Calculated properties

Calculations on Rb2NaMnH6 (P-3m1) with HSE yield a calculated electronic band gap of 2.52 eV.

With HISS, we obtain for the (101̄1) face of In₄PdPt₂ (R3̄m) (d_slab = 7.2 Å) a calculated electronic band gap of 0.00 eV.

Calculations on a (101̄0)-oriented film of AlTaTi (~8 Å thick, outermost Al replaced by In) with HSE yield a calculated electronic band gap of 0.00 eV.

Calculations on the (110) face of Al₃Co₂Fe (P4/mmm) (d_slab = 6.0 Å) with GAM yield a calculated electronic band gap of 0.00 eV.